Computed values

HSE06 predicts that interstitial Hf near the interface of monoclinic HfO2(001) on amorphous SiO2 (1.1 Å into the amorphous SiO2 from interface 2, bonded to 5 O at charge +4, bonded to 6 O at charge -2) (remark: one site in one model; includes a wider rearrangement of the stack; the defect moves or rebonds away from this site; this method missed its lab check) has a trap energy above the monoclinic HfO2 valence band, +2/0 transition of 4.13 eV, a (+2/0) defect level below E_C of monoclinic HfO2 of 1.56 eV, a thermodynamic charge-state transition energy (+2/0) measured from the valence band top of amorphous SiO2 of 4.74 eV, a (+2/0) charge transition level below the CBM of amorphous SiO2 of 2.74 eV, a trap energy above the monoclinic HfO2 valence band, 0/-2 transition of 5.63 eV and a (0/-2) defect level below E_C of monoclinic HfO2 of 0.05 eV.